Calculated properties

SrCa2Ir [Cmcm], neutral Sr_Ca center, 24-atom cell, chemical potentials of the pure elements
functional: r2SCAN+SOC
remark: doubtful: it includes the strain energy of another functional's geometry
defect formation energy: 0.29 eV

MnCo4 [I4/m], (100) surface, 8.2 Å thick film
functional: DFT-HSE06
DOS within ~0.2 eV of EF: 0.172 states/eV per atom
spin polarisation near the Fermi level: 22.35 %
maximum local spin moment: 4.147 μ_B

CaLa2Cu2O6 [I4/mmm], (101) surface, 3.7 Å thick film
functional: HSEsol
work function Φ: 5.07 eV

Sc3HfCu2 [P4/mmm]
functional: DFT-HSE06
remark: doubtful: it includes the strain energy of another functional's geometry
formation energy per atom: -0.15 eV per atom

Zr2Cu3Ga [Fmmm]
functional: DFT-PBEsol
cell volume per atom: 15.2 A^3/atom

Ge7Sb [R3m]
functional: DFT-HSE06
remark: doubtful
cell volume per atom: 20.5 A^3/atom

Y2Pd4InGe3 [C222], La_Y center, 1 in every 6 substituted
functional: DFT-HSE06
DOS within ~0.4 eV of EF: 0.422 states/eV per atom

Sc4Zn3Si [R-3m], neutral Si_Zn center (next to 8 Sc and 6 Zn), 32-atom cell, chemical potentials of the pure elements
functional: TM
remark: doubtful: it includes the strain energy of another functional's geometry
defect formation energy: -0.76 eV

Hf2ZnIn [P4/mmm]
functional: DFT (LDA)
remark: without LO-TO splitting
top zone-centre optical mode: 197 1/cm

KBaHgSb [F-43m], (110) surface, 8.7 Å thick film
functional: DFT-HSE06
average nearest-neighbor distance: 3.512 Å
height difference between the highest and lowest nuclei in the film: 6.535 Å
smallest interatomic separation: 3.452 Å

CsH4AlO2F4 [C2/c], neutral H_i center, 24-atom cell, chemical potentials of the pure elements
functional: DFT-HSE06
defect formation energy: 2.59 eV

MgZn2SSe2 [I-4m2], (100) surface, 9.9 Å thick film
functional: DFT-PBEsol
calculated band gap: 2.12 eV

Ca5Ir3O12 [P-62m], Se_O center (4-fold site), 1 in every 24 substituted
functional: DFT-r2SCAN
a: 9.462 Å
c-axis lattice parameter: 3.212 Å
average distance from the dopant site to its 2 nearest neighbors: 2.411 Å
change in cell volume per atom: 3.090 %

double perovskite LiLa2MoO6, neutral V_La center, supercell of 40 atoms
functional: DFT-r2SCAN
cell spin magnetic moment: 1 μ_B
maximum local spin moment: 0.495 μ_B

β-HgB4O7
functional: DFT-HSE06
calculated largest gap near EF: 4.217 eV
calculated occupied-unoccupied gap: 3.555 eV

Ti4VGa5 [P4/mmm], (110) surface, 7.7 Å film
functional: DFT-HSE06
work function Φ: 4.15 eV